Compound	Space group	Functional	Result
Ba2Pt4CuSb3	P-4m2	r²SCAN	⟨q_Bader⟩(Ba) 1.31 e; ⟨q_Bader⟩(Pt) -0.96 e; ⟨q_Bader⟩(Cu) 0.17 e; ⟨q_Bader⟩(Sb) 0.34 e
Cs6OTe2	Fm-3m	HSE	calculated direct band gap 2.57 eV; calculated fundamental gap including spin–orbit effects 2.33 eV; calculated SOC-corrected minimum direct gap 2.33 eV
La2Y3Mg2	Cmmm	r²SCAN	formation energy from the elements -0.01 eV/atom
KCuO	I4/mmm	HSE	calculated direct band gap 2.92 eV; calculated fundamental gap including spin–orbit effects 2.89 eV